[the RPA on formation and cohesion (on r2SCAN's orbitals)] hexagonal BaPd (space group P63/mmc, No. 194): compound formation energy from RPA total energies = -0.56 eV per atom, cohesive energy E_coh from ACFDT-RPA = 3.24 eV per atom